{"formula": "OH adsorbate on the clean (100) surface of copper", "case": "intact molecule, surface coverage 0.99 nm^-2", "xc": "RPBE", "shortest adsorbate–surface O–Cu distance [Å]": 2.22}